InAg3GeO5 (space group P-1)
functional: r²SCAN
formation energy: -1.05 eV per atom

KBa2Nb2MoO9 (space group P-3m1)
functional: HSE
computed least direct gap: 1.31 eV

magnesium cobalt telluride MgCoTe3 (space group P2_1)
functional: r2SCAN+rVV10
volume: 27.1 Å³ per atom

ZrLuCN (space group R3m)
functional: r²SCAN
density: 9.19 g/cm³
energy above competing phases: 99 meV/atom
cohesive energy: 7.04 eV/atom
states at Fermi level: 0.08 per eV per atom

TaO2(NO3) (space group Cmme)
functional: r2SCAN+rVV10
magnetic moment: 0.00 μB per atom

NbMoO3BrF4 (space group P-1)
functional: rev-vdW-DF2
density: 3.63 g/cm³
energy above competing phases: 50 meV/atom

Sb2Si3S6 (space group P-1)
functional: DD-RSH-CAM with spin-orbit coupling
computed band gap: 1.95 eV

intermetallic ThZr2Fe9 (01-12) surface (space group R-3m)
functional: r²SCAN
work function: 3.93 eV

cesium chromium osmium oxide CsCr2OsO6 (space group P6_322), transition: Néel
functional: HSE06 fit to orders, Monte Carlo
Néel temperature by the fit to orders in HSE06: 79 K

gallium vanadium oxide Ga2V4O9 (space group C2/c)
functional: r2SCAN+U
computed band gap: 0.99 eV

intermetallic HfCoNi4 (100) surface (space group F-43m)
functional: r²SCAN
work function: 4.69 eV

aluminum zirconium sulfide Al2ZrS5 (space group C2/m)
functional: r2SCAN+rVV10
volume: 19.1 Å³ per atom

Y2Cu2S3 (space group R-3m)
functional: r²SCAN
magnetic moment: 0.00 μB per atom

strontium calcium oxide Sr2Ca3O5 (space group C2/m)
functional: r²SCAN
formation energy: -3.09 eV per atom

Bi2InO2SeSCl (space group I4mm)
functional: r2SCAN+rVV10
density: 7.48 g/cm³
cohesive energy: 3.67 eV/atom

VBiSiO6 (space group P-1)
functional: r2SCAN+rVV10
computed least direct gap: 2.70 eV